Simulation summary

Task: estimate the HSE06 hybrid DFT result for bismuth orthoborate (BiBO₃) (P2₁/c).
Answer: calculated Eg 4.23 eV

Q: What does HSE06 hybrid DFT give for ZnAl₂SiAs₄ (Pmn2₁)?
A: The heat of formation is -0.43 eV per atom.

Task: estimate the r2SCAN+rVV10 result for InAl2Sb3 (P-4m2).
Answer: incompressibility 54 GPa

Q: What does r2SCAN meta-GGA give for Ru2HfSi (Fm-3m)?
A: The crystallographic density Dx is 11.69 g/cc and the cohesive energy per atom is 6.75 eV per atom.

Task: estimate the r2SCAN meta-GGA result for the (100) surface of Mn9Cu2Al5 (P4mm).
Answer: surface energy 1.73 J m-2

Q: What does r2SCAN meta-GGA give for a neutral vacant Ta site in tetragonal barium yttrium tantalate?
A: The change in total supercell magnetisation on introducing a vacancy is 1 μ_B.

Q: What does r2SCAN meta-GGA give for the Ta-Co compound TaCo₃ (P6₃/mmc)?
A: The shear modulus is 106 GPa and the Young modulus is 272 GPa.

Q: What does HSE06 hybrid DFT give for TlBO₃ (Pnma)?
A: The calculated smallest direct band-gap energy Eg,dir is 1.33 eV and the calculated Eg (with SOC) is 1.35 eV.

Q: What does G₀W₀@r2SCAN give for FrLi3Al8Sb4Te8 (I-4m2)?
A: The calculated QP gap at the G0W0 level is 2.42 eV.

Task: estimate the r2SCAN meta-GGA result for the (031) surface of SiC (Pbam).
Answer: surface energy 2.78 J m-2
As measured, SiC (hexagonal, P63mc) has a mean surface energy of 3 J/m².

Q: What does r2SCAN meta-GGA give for the (103) surface of ZrWMo (Imma)?
A: The workfunction is 3.92 eV.

Q: What does G0W0 with spin-orbit coupling give for KBeSb (potassium beryllium antimonide) (P4/nmm)?
A: The calculated Eg is 0.72 eV.

Q: What does r2SCAN meta-GGA give for a neutral vacant O site in Sc₃In(AsO₄)₄ (P4̄m2) (μ_O at the O-rich limit)?
A: The defect formation energy is 2.59 eV.

Q: What does r2SCAN+rVV10 give for CsY₃Hf₂Zr₂N₈ (R3̄m)?
A: The Wulff area fraction of the main facet family is 73 %, the sphericity Ψ of the equilibrium particle shape is 0.58 and the 5 nm particle formation energy is -1.724 eV per atom.

Task: estimate the GGA-PBEsol result for Ti₂PSe₂ (R3̄m).
Answer: magnetization M 0.00 μ_B/atom

Task: estimate the HSE06 hybrid DFT result for palladium(II) sulfate (PdSO₄) (C2/c).
Answer: calculated smallest direct band-gap energy Eg,dir 3.16 eV

Task: estimate the DD-RSH-CAM, as a correction to r2SCAN+rVV10 result for the (100) facet of magnesium carbonate (MgCO₃) (Pnma).
Answer: E_vac − E_VBM (DD-RSH-CAM) 10.24 eV and DD-RSH-CAM electron affinity 0.61 eV

Task: estimate the r2SCAN meta-GGA result for Ta₂N₃ (tantalum nitride) (P3̄m1).
Answer: heat of formation -0.97 eV per atom

Task: estimate the r2SCAN meta-GGA result for MgNi₂O₃(O₂) (Cmcm).
Answer: incompressibility 82 GPa

Q: What does r2SCAN meta-GGA give for Li₄V₂O₇ (lithium vanadium oxide) (P2₁2₁2₁)?
A: The magnetization M is 0.00 μ_B/atom.

Q: What does r2SCAN with spin-orbit coupling, by independent particles and with the shift to HSE06's gap, where absorption reaches 1 per μm give for Pb₃O₂(OH)₂ (P4̄2₁c) (gap: HSE06, wavelength: 589, thickness: 500) (remark: by direct transitions alone, 0.18 eV above the indirect gap)?
A: The photon energy at α = 1 × 10⁴ cm⁻¹ including spin-orbit coupling (SOC) is 3.66 eV.

Q: What does r2SCAN meta-GGA give for the (202̄5) facet of Ti-Mn-Co compound Ti₂MnCo₃ (R3̄m)?
A: The surface energy is 2.48 J m-2.

Q: What does r2SCAN meta-GGA give for the Hf-Cu-Au compound Hf₂CuAu₃ (P4/nmm) (remark: the magnetic order is undecided)?
A: The largest local moment is 0.10 μ_B, the spontaneous magnetization is 0.04 T and the spin polarization ratio at the Fermi energy (absolute value) is 22 %.

Task: estimate the r2SCAN meta-GGA result for the Sc-Zr-Co-Al compound ScZrCoAl₃ (P3̄m1).
Answer: incompressibility 116 GPa

Task: estimate the r2SCAN meta-GGA result for Sn₅O₆ (tin oxide) (Cc).
Answer: shear modulus 16 GPa and Young modulus 39 GPa

Q: What does GGA-PBEsol give for the Ta-Ag compound Ta₃Ag (C2/m)?
A: The heat of formation is 0.06 eV per atom.

Task: estimate the the study of a defect (r2SCAN+rVV10, against HSE06's band edges) result for an interstitial H atom in Si₂BC₂P (Cmc2₁).
Answer: defect formation energy E_f (EF at midgap, most favorable chemical potentials) 2.40 eV

Task: estimate the r2SCAN meta-GGA result for the (112̄2) facet of Cu-Al compound Cu₂Al (P6₁22).
Answer: surface energy 1.50 J m-2

Q: What does r2SCAN+rVV10 give for Cd₂In₂Se₅ (cadmium indium selenide) (R3m)?
A: The shear modulus is 15 GPa and the Young modulus is 42 GPa.

Q: What does r2SCAN+rVV10 give for MgCuGaSn₃As₆ (P2₁)?
A: The calculated Eg is 0.00 eV.

Task: estimate the r2SCAN+rVV10 result for Ba12Ga3AlTe2O24 (Pm).
Answer: heat of formation -2.67 eV per atom

Q: What does r2SCAN+rVV10 give for Lu2ZnSe4 (P63mc)?
A: The calculated Eg is 1.23 eV.